Computed values

Ac3Cu2RuO9 (C2/m) by r2SCAN+U => plasma frequency 0.27 eV, rms Fermi velocity 1.14 ×10⁵ m/s, resistivity times mean free path 929 ×10⁻¹⁶ Ω m², lowest plasma frequency 0.11 eV, highest plasma frequency 0.37 eV, resistivity times mean free path along best axis 548 ×10⁻¹⁶ Ω m²
hexagonal LiAuAl (No. 194) by r2SCAN => plasma frequency 7.29 eV, rms Fermi velocity 10.9 ×10⁵ m/s, resistivity times mean free path 10.4 ×10⁻¹⁶ Ω m², lowest plasma frequency 7.20 eV, highest plasma frequency 7.45 eV, resistivity times mean free path along best axis 10.3 ×10⁻¹⁶ Ω m²
Y6Zn5Sn (Immm) by r2SCAN => plasma frequency 2.89 eV, rms Fermi velocity 3.01 ×10⁵ m/s, resistivity times mean free path 19.8 ×10⁻¹⁶ Ω m², lowest plasma frequency 2.55 eV, highest plasma frequency 3.18 eV, resistivity times mean free path along best axis 16.3 ×10⁻¹⁶ Ω m²
Ag2Zn4Al3 (P3m1) by r2SCAN => plasma frequency 7.17 eV, rms Fermi velocity 10.4 ×10⁵ m/s, resistivity times mean free path 10.8 ×10⁻¹⁶ Ω m², lowest plasma frequency 6.93 eV, highest plasma frequency 7.29 eV, resistivity times mean free path along best axis 10.1 ×10⁻¹⁶ Ω m²
Sr3Mg4Ge4 (Immm) by r2SCAN => plasma frequency 1.01 eV, rms Fermi velocity 3.07 ×10⁵ m/s, resistivity times mean free path 165 ×10⁻¹⁶ Ω m², lowest plasma frequency 0.50 eV, highest plasma frequency 1.44 eV, resistivity times mean free path along best axis 95.7 ×10⁻¹⁶ Ω m²
tetragonal Ca3YMg4 (No. 123) by r2SCAN => plasma frequency 4.30 eV, rms Fermi velocity 5.43 ×10⁵ m/s, resistivity times mean free path 15.2 ×10⁻¹⁶ Ω m², lowest plasma frequency 3.89 eV, highest plasma frequency 4.48 eV, resistivity times mean free path along best axis 14.4 ×10⁻¹⁶ Ω m²
monoclinic Cr2Rh3Ir4 (No. 12) by r2SCAN => plasma frequency 3.41 eV, rms Fermi velocity 2.55 ×10⁵ m/s, resistivity times mean free path 11.8 ×10⁻¹⁶ Ω m², lowest plasma frequency 2.96 eV, highest plasma frequency 3.76 eV, resistivity times mean free path along best axis 9.95 ×10⁻¹⁶ Ω m²
monoclinic La8Zn2Ga (No. 12) by r2SCAN => plasma frequency 2.35 eV, rms Fermi velocity 2.62 ×10⁵ m/s, resistivity times mean free path 25.2 ×10⁻¹⁶ Ω m², lowest plasma frequency 2.12 eV, highest plasma frequency 2.67 eV, resistivity times mean free path along best axis 21.1 ×10⁻¹⁶ Ω m²
Ca3Pd5In6 (Pmmn) by r2SCAN => plasma frequency 4.05 eV, rms Fermi velocity 5.12 ×10⁵ m/s, resistivity times mean free path 16.8 ×10⁻¹⁶ Ω m², lowest plasma frequency 2.90 eV, highest plasma frequency 5.10 eV, resistivity times mean free path along best axis 11.0 ×10⁻¹⁶ Ω m²
hexagonal Ca4Ag2In (No. 194) by r2SCAN => plasma frequency 2.75 eV, rms Fermi velocity 3.28 ×10⁵ m/s, resistivity times mean free path 24.9 ×10⁻¹⁶ Ω m², lowest plasma frequency 2.69 eV, highest plasma frequency 2.86 eV, resistivity times mean free path along best axis 24.6 ×10⁻¹⁶ Ω m²
orthorhombic La2Pt9Al (No. 65) by r2SCAN => plasma frequency 3.47 eV, rms Fermi velocity 4.22 ×10⁵ m/s, resistivity times mean free path 18.3 ×10⁻¹⁶ Ω m², lowest plasma frequency 3.30 eV, highest plasma frequency 3.67 eV, resistivity times mean free path along best axis 16.8 ×10⁻¹⁶ Ω m²
tetragonal CuAgZn4 (No. 123) by r2SCAN => plasma frequency 8.53 eV, rms Fermi velocity 14.1 ×10⁵ m/s, resistivity times mean free path 9.80 ×10⁻¹⁶ Ω m², lowest plasma frequency 8.20 eV, highest plasma frequency 8.70 eV, resistivity times mean free path along best axis 9.37 ×10⁻¹⁶ Ω m²
rhombohedral Ni3CoSe6 (No. 146) by r2SCAN => plasma frequency 2.29 eV, rms Fermi velocity 2.61 ×10⁵ m/s, resistivity times mean free path 26.5 ×10⁻¹⁶ Ω m², lowest plasma frequency 2.22 eV, highest plasma frequency 2.43 eV, resistivity times mean free path along best axis 23.9 ×10⁻¹⁶ Ω m²
Heusler Ru2HfAl by r2SCAN => plasma frequency 4.77 eV, rms Fermi velocity 3.87 ×10⁵ m/s, resistivity times mean free path 8.83 ×10⁻¹⁶ Ω m²
trigonal V10Ga6N (No. 162) by r2SCAN => plasma frequency 2.20 eV, rms Fermi velocity 2.42 ×10⁵ m/s, resistivity times mean free path 26.2 ×10⁻¹⁶ Ω m², lowest plasma frequency 1.54 eV, highest plasma frequency 3.14 eV, resistivity times mean free path along best axis 13.7 ×10⁻¹⁶ Ω m²
orthorhombic Y2CuGe3 (No. 25) by r2SCAN => plasma frequency 3.96 eV, rms Fermi velocity 5.65 ×10⁵ m/s, resistivity times mean free path 18.9 ×10⁻¹⁶ Ω m², lowest plasma frequency 3.42 eV, highest plasma frequency 4.65 eV, resistivity times mean free path along best axis 14.6 ×10⁻¹⁶ Ω m²